Simulation summary

At the r²SCAN+U level, Cs2CdCoO4 (P21/m, #11) shows a formation energy per atom of -1.3 eV/atom.